Simulation summary

Compound  Symmetry  Theory  Remark  net magnetic moment μ [μ_B/atom]
Bi2AlTe3  #164  r2SCAN+D4  -  0.00
K3Mn2O8  #166  PBEsol  the magnetic order is undecided  0.08
Sm2Mn2O7  Fd-3m  r2SCAN+U  4f moments left out  0.55
SrCaPbSe3  #107  r2SCAN+rVV10  -  0.00
Y2NiIr  #225  r²SCAN  -  0.00
NbV2  Fd-3m  PBEsol  -  0.00
Ho14Ni3Ga3  P42/nmc  r²SCAN  4f moments left out  0.00
Pb2Bi2Ti4O13  #44  r2SCANh  -  0.00
Ta2Fe4ZnSi  #123  r2SCAN+rVV10  -  0.00
VSi(PO4)2  #56  r2SCAN+U  -  0.00
Ti4Ta3N8  P4332  r²SCAN  -  0.00
CaTa2N4  R-3m  rev-vdW-DF2  -  0.00
CdZnSiTe4  #82  r²SCAN  -  0.00
NaCl-type CsI  -  r²SCAN  -  0.00
LiPtIn2  #225  r²SCAN  -  0.00
SrCaYInTe4  #10  r²SCAN  -  0.00
elpasolite Cs2KCrF6  -  r²SCAN  the magnetic order is undecided  0.30
Zn2GaPS2  #36  r²SCAN  -  0.00
KAcTe2  #194  r2SCAN+rVV10  -  0.00
Cu2Hg2AsI3  #115  r²SCAN  -  0.00
Li5Mg2Nb5Ag6Sn2  #123  r²SCAN  -  0.00
LiIn2S4  #227  r2SCAN+rVV10  -  0.14
AgGeTe3  #160  r2SCAN+D4  -  0.00
Cd3Sb2O8  #2  r²SCAN  -  0.00
Sc4Nb5C4N5  #164  PBEsol  -  0.00
La4O5Te  I-4m2  r²SCAN  -  0.00
KBaTiNbO6  #31  r²SCAN  -  0.00
V6GaAs  #123  r2SCAN+rVV10  -  0.00
MgZn3S4  #121  r2SCAN+rVV10  -  0.00
NiHf3S6  R-3  r²SCAN  -  0.00
Na2PbNiO4  C2/m  r2SCAN+U  the magnetic order is undecided  0.00
Pd3Te4  #166  r2SCAN+rVV10  -  0.00